DFT results

## PbTa₅ in Cmmm
rVV10 results
density of states within about 0.2 eV of the Fermi level: 0.749 states/eV per atom

## Ti₂HfSe₆ in R-3
LDA results
density of states within about 0.2 eV of the Fermi level: 0.272 states/eV per atom

## Ti4TaCu3 in P4/mmm
OFR2 results
density of states within about 0.2 eV of the Fermi level: 1.219 states/eV per atom

## Al₃AgNiPt in P4mm, in the unit cell of PtNiCuAl₃
r2SCAN-L results
density of states within about 0.2 eV of the Fermi level: 0.276 states/eV per atom

## beta-Sn in I41/amd, -2.4% uniaxial strain along [100]
PBEsol results
density of states within about 0.2 eV of the Fermi level: 0.469 states/eV per atom
mean Fermi velocity: 12.88 10⁵ m/s
Drude plasma energy (mean over directions): 9.233 eV
resistivity times mean free path, ρλ (mean over directions): 8.260 10⁻¹⁶ Ω m²
uniaxial stress, positive in tension: 0.158 GPa

## Zn₅Ge in C2/m
PBEsol results
density of states within about 0.2 eV of the Fermi level: 0.277 states/eV per atom

## Zn₂LuSrSi₂ in P-3m1, in the unit cell of SrLaZn₂Si₂
r²SCAN results
density of states within about 0.2 eV of the Fermi level: 0.420 states/eV per atom
Drude plasma energy (mean over directions): 2.991 eV
Drude plasma energy (in the basal plane): 3.579 eV
Drude plasma energy (along c): 1.100 eV
resistivity times mean free path, ρλ (mean over directions): 25.93 10⁻¹⁶ Ω m²
resistivity times mean free path, ρλ (in the basal plane): 18.64 10⁻¹⁶ Ω m²

## ordered Sr₀.₂₅Ca₀.₇₅Ge in Cm, -2% [100] uniaxial strain
HSE12s results
density of states within about 0.2 eV of the Fermi level: 0.341 states/eV per atom
energy relative to the unstrained cell: 2.371 meV/atom
uniaxial stress, positive in tension: -1.546 GPa

## In₂Zn₂CaBa in P-3m1
LDA results
density of states within about 0.2 eV of the Fermi level: 0.452 states/eV per atom

## SnZrS₂Te₂ in P3m1, +1.5% [11-20] uniaxial strain
HISS results
density of states within about 0.2 eV of the Fermi level: 0.135 states/eV per atom

## LaAl2SiSn in P3m1
r2SCAN+SOC results
density of states within about 0.2 eV of the Fermi level: 0.375 states/eV per atom

## Mo₄TiNb in P3m1
HSE06 results
remark: doubtful: the average over energy may be far from the value at the Fermi level itself, and can even change the other way
density of states within about 0.2 eV of the Fermi level: 0.667 states/eV per atom

## Ir₂WTiY in I-4m2
r²SCAN results
density of states within about 0.2 eV of the Fermi level: 0.631 states/eV per atom
Drude plasma energy (mean over directions): 3.987 eV
Drude plasma energy (in the basal plane): 4.239 eV
Drude plasma energy (along c): 3.428 eV
resistivity times mean free path, ρλ (mean over directions): 13.59 10⁻¹⁶ Ω m²
resistivity times mean free path, ρλ (in the basal plane): 12.27 10⁻¹⁶ Ω m²

## Zr2ZnAl3 in R-3m
LDA results
density of states within about 0.2 eV of the Fermi level: 0.533 states/eV per atom

## ZnGe₂ in Fm-3m
r²SCAN results
remark: doubtful: the k-mesh, or the interpolation on it, may be too coarse
density of states within about 0.2 eV of the Fermi level: 0.148 states/eV per atom
mean Fermi velocity: 7.976 10⁵ m/s

## Al₂Cu₂Pd₂ZrHf in P-4m2
WC results
density of states within about 0.2 eV of the Fermi level: 0.406 states/eV per atom

## Cu₃Ag₅ in P4/mmm, uniaxial strain ∥ [110]: +1.5%, transverse dimensions constant
PBEsol results
density of states within about 0.2 eV of the Fermi level: 0.278 states/eV per atom
energy relative to the unstrained cell: 1.745 meV/atom
uniaxial stress, positive in tension: 2.446 GPa

## Ni₂C in I4/mcm, at 8 GPa
r2SCAN+SOC results
density of states within about 0.2 eV of the Fermi level: 0.325 states/eV per atom

## AlMn₃Cr₂ in P4/mmm, +3% isotropic strain within the (001) plane
revTPSS results
density of states within about 0.2 eV of the Fermi level: 0.651 states/eV per atom
energy relative to the unstrained cell: 30.02 meV/atom
mean in-plane stress, positive in tension: 14.44 GPa

## SnCuAg in Amm2
r2SCAN+SOC results
density of states within about 0.2 eV of the Fermi level: 0.308 states/eV per atom
mean Fermi velocity: 10.20 10⁵ m/s

## cubic Laves phase Cr₂Nb
PBEsol results
density of states within about 0.2 eV of the Fermi level: 1.161 states/eV per atom

## VZn2Al in P4/mmm
OFR2 results
density of states within about 0.2 eV of the Fermi level: 0.311 states/eV per atom
mean Fermi velocity: 4.696 10⁵ m/s

## Zn₂ScY in P4/mmm
HSE06 results
density of states within about 0.2 eV of the Fermi level: 0.561 states/eV per atom
mean Fermi velocity: 4.733 10⁵ m/s
shear modulus (Hill average): 45.52 GPa
Young's modulus (Hill average): 112.0 GPa
elastic constant C11: 104.8 GPa
elastic constant C12: 51.57 GPa

## ordered Mn₂In₀.₅Al₀.₅ in Cmmm
HSE06 results
remark: doubtful: it relaxed to a cell whose proportions differ from the given one's by over 8%
density of states within about 0.2 eV of the Fermi level: 0.575 states/eV per atom

## ordered Ta₂Mo₀.₅W₂.₅ in P4/mmm
r²SCAN results
density of states within about 0.2 eV of the Fermi level: 0.533 states/eV per atom

## Zn₅Sc in F-43m
WC results
density of states within about 0.2 eV of the Fermi level: 0.431 states/eV per atom

## Pt₅Ti in Cmmm
r2SCAN+SOC results
density of states within about 0.2 eV of the Fermi level: 0.742 states/eV per atom

## Mg₃Zr₂Ge in Pmm2
HSE12s results
density of states within about 0.2 eV of the Fermi level: 0.447 states/eV per atom

## Ge₂C in I-4m2
MS-B86bl results
density of states within about 0.2 eV of the Fermi level: 0.038 states/eV per atom

## Ga₅RhLa in P4/mmm
PBEsol results
density of states within about 0.2 eV of the Fermi level: 0.317 states/eV per atom
shear modulus (Hill average): 52.22 GPa
Young's modulus (Hill average): 131.2 GPa
elastic constant C11: 164.7 GPa
elastic constant C12: 42.22 GPa
elastic constant C13: 58.03 GPa

## InTe in Fm-3m, +1.5% shear strain between [001] and [110]
SCAN results
density of states within about 0.2 eV of the Fermi level: 0.467 states/eV per atom
mean Fermi velocity: 9.923 10⁵ m/s

## LiO in P42/mmc
HSE06 results
density of states within about 0.2 eV of the Fermi level: 0.135 states/eV per atom